{"formula": "cubic BAs", "sg": "F-43m", "case": "Ga on B's site", "xc": "DD-RSH-CAM", "only stable charge [e]": 0.00}
{"formula": "amorphous indium gallium zinc oxide with an atomic ratio of In:Ga:Zn = 1:2:1", "case": "Ga atom (bonded to 5 O; 3.85 Å from the defect) at interstitial H (charge -1; as H on metal; nearest metals Ga at 1.7 Å, Zn at 1.7 Å, Ga at 2.5 Å, Zn at 2.7 Å and Ga at 3.0 Å)", "xc": "DFT (r2SCAN)", "remark": "such values missed their lab check; a learned potential made the glass; usually not the lowest form at this charge; includes a lasting rearrangement of the glass", "quadrupole coupling C_Q of ⁷¹Ga [MHz]": -10.4, "field-gradient asymmetry η": 0.56}
{"formula": "amorphous In-Ga-Zn oxide (In:Ga:Zn = 3:2:1)", "case": "O atom (bonded to 2 In and 2 Ga; 3.06 Å from the defect) at interstitial H (charge +1; as a hydroxyl; nearest metals In at 2.4 Å, In at 2.6 Å, Ga at 2.6 Å, Ga at 2.6 Å and Zn at 2.7 Å)", "xc": "HSE06 on r²SCAN geometries", "remark": "such values missed their lab check; a learned potential made the glass", "quadrupole coupling C_Q of ¹⁷O [MHz]": 3.51}
{"formula": "bare Co(0001)", "case": "Si atom (in C2H6Si; bonded to 2 C, and to 2 Co of the surface) of the adsorbed product of the step SiMe3* → SiMe2* + Me* (earlier: SiMe3(NMe2) dissociates at its bond to NMe2), coverage 1.19 per nm²", "xc": "PBEsol ΔSCF on r²SCAN+rVV10 geometries", "remark": "not checked against measurements; the product may have lower forms", "core-level Si 2p3/2 binding-energy shift (relative to Si bonded to N and 3 C in gaseous SiMe3(NMe2), after adding the adsorbate-free surface's work function) [eV]": -1.46}
{"formula": "4H-SiC", "sg": "P63mc", "case": "Cu on Si's site, 4H polytype, charge -1, spin 1, on the hexagonal site of Si, about C3v symmetry, nucleus: Si with 4 C at 1.85 to 1.90 Å, 3.06 Å from the atom with the most spin, mean of 6 alike", "xc": "PBEsol on HSE06 geometries", "remark": "not fully relaxed", "net spin on the atom (in its Voronoi cell) [electrons]": 0.018}
{"formula": "BHOH* dissociation to BOH* + H* at the (110) surface of molybdenum", "xc": "optB88-vdW//rev-vdW-DF2", "remark": "the same calculation in rev-vdW-DF2 missed its lab check", "activation barrier from the adsorbed reactant [eV]": 0.16}
{"formula": "Si(001)-2×1 with adsorbed H on all spectator sites", "case": "band of the Si-Si stretch of SiH2 bonded to two Si (mixed with the Si-Si stretch of SiH3 bonded to Si; motion of the slab's own bonds; one mode per cell) at the reacting site after the step Si2H6(g) → Si2H5* + H* (at the two atoms of one dimer (bare Si and bare Si)), slab model with a cell area of 2.4 nm²", "xc": "rev-vdW-DF2", "remark": "the product may have lower forms", "mean length of the stretching bonds [Å]": 2.361}
{"formula": "melt-quenched amorphous InGaZnO4 (quench rate 270 K/ps)", "case": "Zn atom (bonded to 4 O at 1.93 to 2.08 Å), quenched structure 4, no defects", "xc": "LAK on r²SCAN geometries", "remark": "such values missed their lab check; a learned potential made the glass", "quadrupole coupling C_Q of ⁶⁷Zn [MHz]": -19.0}
{"formula": "amorphous SiO2 with 4.1 OH per nm²", "case": "reaction [C4H7O2]* + Mo(CO)6 → [C4H7O2]Mo(CO)5* + CO at a full inhibitor layer of butanoic acid (bound by nPrCOOH + OH* → C4H7O2* + H2O; 3.4 per nm²), less one molecule per cell,, 1.45 nm² cell", "xc": "HSE06-D3(BJ)//r²SCAN+rVV10", "remark": "not checked against measurements; one patch of a glass that a learned potential made; the slab has a lower form", "reaction energy (from the separated reactants to the adsorbed products) [eV]": 0.35, "reaction energy (from the separated reactants to the separated products) [eV]": 0.38}
{"formula": "Cu(100) with its terrace covered by 1.0 H per nm²", "case": "etch step *Cu + *H → CuH(g) (the Cu is an adatom, and takes H from the terrace), in-plane supercell area: 1.01 nm2", "xc": "RPBE//r²SCAN+rVV10", "remark": "not checked against measurements", "reaction energy (to the separated products) [eV]": 2.02, "reaction energy (to the adsorbed products, before desorption) [eV]": 0.17, "desorption energy of the gaseous product [eV]": 1.85}
{"formula": "the reaction cyclo[C(CHC)CHCHCHCHCH]* → cyclo[C(CHC)CHCCHCHCH]* + H* on Ru(10-11)", "xc": "harmonic transition-state theory on RPBE//rev-vdW-DF2", "log10 of the forward rate constant in s⁻¹ (200 °C)": 4.3, "log10 of the forward rate constant in s⁻¹ (300 °C)": 5.8, "log10 of the forward rate constant in s⁻¹ (400 °C)": 6.9, "log10 of the backward rate constant in s⁻¹ (300 °C, per site at unit coverages)": 7.8}
{"formula": "hydrogen interstitial defect in amorphous In-Ga-Zn oxide of metal composition In:Ga:Zn = 1:3:6", "xc": "hybrid DFT (HSE06)", "remark": "a learned potential made the glass; not checked against measurements; the RPA puts such levels lower in energy; some of its traps are shallow in r2SCAN, and may ionise in a larger cell", "standard deviation over sites of the transition level (+1/-1) [eV]": 0.21, "standard deviation over sites of the transition level (+1/-1, after any downhill hop at each charge) [eV]": 0.21}